DFT results

crystal	symmetry	case	theory	result
orthorhombic Fe3Co3PdNi5	Pmm2	under an applied pressure of 16 GPa	r2SCAN meta-GGA	density of states within about 0.4 eV of the Fermi energy 0.565 states/eV per atom; DOS spin polarization near EF -54.62 %; highest spin magnetic moment among all atomic sites 3.027 Bohr magnetons
chalcopyrite CdGeP2	I-42d	biaxially strained by +2.4% in the (110) plane, cell otherwise fixed	DFT (PBEsol)	50th-percentile optical transition energy 3.220 eV; E(ε) − E(0) 12.93 meV/atom; mean biaxial stress (tension positive) 3.795 GPa
hexagonal Fe3Cu	P63/mmc	-	HSE06 hybrid DFT	net magnetization 2.1 μ_B/atom
monoclinic VHfSe3Te	Pm	-	r²SCAN+D3(BJ)	net magnetization 0.2 μ_B/atom